Simulation summary

Compound; Space group; Case; Functional; Remark; Result
4H-silicon carbide; P6_3mc; As–N complex (As_Si–N_i), charge-state-specific ground-state geometry; HSE06; "the pair may not be bound; not checked against measurements"; "thermodynamic transition level ε(+2/+1) relative to the valence band maximum at a hydrostatic volumetric strain of -1.5% 0.192 eV; thermodynamic transition level ε(+2/+1) relative to the valence band maximum at a hydrostatic volumetric strain of +1.5% 0.174 eV; defect level E(+2/+1) − E_v, (001) biaxial strain of -2% 0.187 eV; defect level E(+2/+1) − E_v, (001) biaxial strain of +2% 0.076 eV; defect level E(+2/+1) − E_v in the most stable orientation, uniaxially stressed along [100] to -1% strain 0.105 eV; defect level E(+2/+1) − E_v in the most stable orientation, uniaxially stressed along [100] to +1% strain 0.152 eV"
sublimation 1/2 Ti2(dmap)2(OiPr)6(s) → TiC14H33NO4(g); -; hypothetical molecular crystal isostructural with the Zr analogue, space group P-1, 2 f.u. per primitive cell, ordered approximation to a disordered crystal; r2SCAN-D4//rev-vdW-DF2; "the same calculation in rev-vdW-DF2 missed its lab check on differences between like compounds; the molecule's bonding changes as it leaves the crystal"; "magnitude of the static lattice energy (vibrations neglected) 82.4 kJ/mol; molar enthalpy of sublimation at T = 298 K, taken as the electronic sublimation energy minus 2RT 77.4 kJ/mol"
gaseous MnEt(CO)5; -; name: pentacarbonyl(ethyl)manganese; binary-encounter-Bethe (BEB) theory on G0W0 levels//ωB97X-D3(BJ); not checked against measurements; "Maxwellian electron-impact ionization rate coefficient at T_e = 2 eV 5.9e-16 m³/s; Maxwellian electron-impact ionization rate coefficient at T_e = 3 eV 4.2e-15 m³/s; Maxwellian electron-impact ionization rate coefficient at T_e = 5 eV 2.7e-14 m³/s; Maxwellian electron-impact ionization rate coefficient at T_e = 10 eV 1.5e-13 m³/s"
amorphous InGaZnO_x (In/Ga/Zn molar ratio 3/1/1); -; "O atom (bonded to 2 In and 1 Ga; 3.46 Å from the defect) at interstitial H (charge +1; as a hydroxyl; nearest metals In at 2.6 Å, Ga at 2.7 Å, In at 2.7 Å, In at 2.8 Å and In at 2.8 Å)"; r²SCAN; "such values missed their lab check; a learned potential made the glass"; "C_Q(¹⁷O) 5.16 MHz; EFG asymmetry parameter η 0.32"
initially clean Mo(100) surface with F at a coverage of 10.1 × 10¹⁴ cm⁻²; -; recoil ejection of Mo from the surface, θ = 0° kick along the outward normal to Mo, 9.609 eV, anchored by 9 Mo-Mo and 2 Mo-F bonds, 1.43 Å below the highest atom, 0.79 nm² cell, 0 K, single trajectory; r2SCAN molecular dynamics; -; "E_kin,⊥ of the Mo atom at 119.91 fs 1.99 eV; E_kin,⊥ of the Mo atom at 149.33 fs 1.04 eV; E_kin,⊥ of the Mo atom at 188.56 fs 0.68 eV"
zinc(II) oxide (ZnO); -; substitutional Mo impurity at the Zn site (Mo_Zn), charge +2, spin 1, about C3v symmetry, nucleus: Mo with 5 O at 1.91 to 2.19 Å, part of the defect and with the most spin; r2SCAN on HSE06 geometries; -; atomic spin population (Voronoi partitioning) 1.591 electrons
reaction of Ga(CH3)F2 with HF to form GaF3 and CH4 in the gas phase; -; -; transition-state theory with Eckart tunneling on r2SCAN-D4//ωB97X-D3(BJ); the same calculation in ωB97M-V missed its lab check on rates; "log10 of the high-pressure-limit rate constant (cm³ molecule⁻¹ s⁻¹) at 100 °C -17.3; log10 of the high-pressure-limit rate constant (cm³ molecule⁻¹ s⁻¹) at 200 °C -16.4; log10 of the high-pressure-limit rate constant (cm³ molecule⁻¹ s⁻¹) at 300 °C -15.8; log10 of the high-pressure-limit rate constant (cm³ molecule⁻¹ s⁻¹) at 400 °C -15.4"
amorphous Ga-Zn mixed oxide with a molar Ga-to-Zn ratio of 1:2; -; "O atom (neighbours Ga at 1.91 Å (which has 4 O), Zn at 1.94 Å (4 O), Zn at 1.99 Å (3 O), Zn at 2.04 Å (4 O); 2.54 Å from the defect) at interstitial H (charge -1; as H on metal; nearest metals Zn at 1.7 Å, Zn at 1.7 Å, Zn at 2.6 Å, Ga at 2.7 Å and Zn at 2.7 Å)"; LAK ΔSCF on r2SCAN geometries; "not checked against measurements; a learned potential made the glass; usually not the lowest form at this charge; without the cell's charged background, about 0.2 eV higher per unit of positive charge"; O 1s binding energy relative to the average for oxygen in the defect-free film -0.21 eV
α-phase Al2O3(0001) surface after hydroxylation, with an areal density of bridging OH of 15.3 nm⁻²; -; reaction O-H* + Mn(EtCp)2 → O-Mn(EtCp)* + EtCpH (first ligand exchange), lateral cell area of 1.37 nm²; ωB97M-V//r2SCAN+rVV10; not checked against measurements; desorption energy of the gaseous product 0.82 eV
Al(C2H5)3* ⟶ Al(C2H5)2* + C2H5* on Al/Rh-terminated RhAl(110) with an F areal density of 9.9 atoms per nm²; -; lateral cell area: 1.01 nm²; r2SCAN+rVV10//rev-vdW-DF2; "the same calculation in rev-vdW-DF2 missed its lab check on clean surfaces' barriers; the layer has a lower arrangement that the search missed; the surface itself rearranges; counts from the reactant's rearranged layer; the top may be too high, as its layer is in a higher form than the reactant's; the search may have missed a lower arrangement of the layer; may include a further rebuilding of the surface; it binds differently on the clean surface"; change in transition-state energy from the clean surface, with both energies relative to the gas -0.62 eV
O diffusion along the (11-23)[1-100] symmetric tilt grain boundary in hcp Ru; -; -; PBEsol; the same calculation in r2SCAN missed its lab check; "substitutional O energy relative to the most stable O site there 0.36 eV; E(O_i) − E(most stable O state there) 0.00 eV"
gaseous Bi(NMe2)2; -; name: bis(dimethylamido)bismuth; G0W0@ωB97X-D3(BJ)//ωB97X-D3(BJ); not checked against measurements; "electron binding energy of occupied level 1, numbered downward from the highest with degenerate levels taken together 6.7 eV; electron binding energy of occupied level 2, numbered downward from the highest with degenerate levels taken together 7.6 eV; electron binding energy of occupied level 3, numbered downward from the highest with degenerate levels taken together 7.9 eV; electron binding energy of occupied level 4, numbered downward from the highest with degenerate levels taken together 8.5 eV; electron binding energy of occupied level 5, numbered downward from the highest with degenerate levels taken together 9.0 eV; electron binding energy of occupied level 6, numbered downward from the highest with degenerate levels taken together 10.3 eV"
amorphous InGaZnO_x (In/Ga/Zn molar ratio 1/3/6); -; "O atom (bonded to 2 Ga and 1 Zn; 3.08 Å from the defect) (the lower in coupling of 2 such) at an O vacancy (charge +2; the missing O was bonded to 1 Ga and 3 Zn; nearest metals Ga at 2.0 Å, Zn at 2.1 Å, Zn at 2.7 Å, Zn at 2.8 Å and Ga at 3.4 Å)"; r²SCAN; "such values missed their lab check; a learned potential made the glass"; "C_Q(¹⁷O) 5.40 MHz; EFG asymmetry parameter η 0.51"
Mn in place of Ti paired with a vacancy of O at the 180° domain wall on (100) in tetragonal PbTiO3; -; with a and b clamped to SrTiO3, charge 0, defect at (0.5, 0.5, 0.5) and (0.5, 0.5, 0) of the non-polar parent's cell, one defect per 65 Å² of wall; PBEsol on r2SCAN+rVV10 geometries; "not checked against measurements; one structure has almost no gap; the defect partly reverses its neighbours; the wall slides freely from some places"; domain-wall binding energy of the defect (positive = bound) 0.084 eV
amorphous InGaZnO_x (In/Ga/Zn molar ratio 2/1/3); -; "Zn atom (bonded to 4 O and 1 H; to 4 O without the defect; 1.87 Å from the defect) at an O vacancy holding two H (charge 0; as two H on metals; the missing O was bonded to 2 In and 2 Zn; nearest metals In at 2.2 Å, In at 2.2 Å, Zn at 2.4 Å, Zn at 3.1 Å and Zn at 3.1 Å)"; r²SCAN; "such values missed their lab check; a learned potential made the glass; the sign means little, as η is near 1"; "⁶⁷Zn quadrupole coupling C_Q (eQV_zz/h) 15.6 MHz; EFG asymmetry parameter η 0.93"
wurtzite AlN; P63mc; C on N's site next to Zn on Al's site, charge -1, spin 1/2, about C3v symmetry, nucleus: N with 3 Al at 1.85 to 1.86 Å and 1 Zn at 2.00 Å, 3.3 Å from the atom with the most spin, mean of 3 alike; HSE06; -; "smallest-magnitude principal value of the ¹⁴N hyperfine tensor 2.41 MHz; ¹⁴N HFC principal value A_ii (second largest in magnitude) 2.43 MHz; largest-magnitude principal component of the nitrogen-14 hyperfine interaction 9.32 MHz; core spin-polarisation contribution to the ¹⁴N Fermi contact term -2.13 MHz"